compound, case, theory, remark, result
Ru-segregated Ir(111)/Ti(0001) coincidence interface, "interfacial solute density of one atom per 1.02 nm², 16:13 surface cells in coincidence at 13.9°, titanium layer strained by 2.7% and 2.7%", r²SCAN, "not checked against measurements; an idealized interface, with no sites tried inside the Ti; the interface's composition is only metastable; a lower structure may exist; the conductor would break within itself first", "E_seg^FS, solute from a bulk substitutional site in Ir to the Ir fracture surface (negative = binding) -0.10 eV"
Zn located at the Σ5 (001) twist grain boundary of fcc Ir, one solute per 0.74 nm² of boundary area, r²SCAN, not checked against measurements, "solute energy at the fracture surface, left in place after cleavage, relative to substitutional solution in bulk Ir (negative = segregates) -0.83 eV"
Ti at the coincidence interface of Ir(111) with N-terminated TiN(111), "one solute atom per 1.02 nm², matched at 16:13 surface cells, rotated by 13.9°, TiN strained by 0.8% and 0.8%", r²SCAN, "not checked against measurements; an idealized interface, with no sites tried inside the TiN", "free-surface segregation energy of a substitutional solute in bulk iridium, segregated to the TiN fracture surface (negative if bound) -0.72 eV"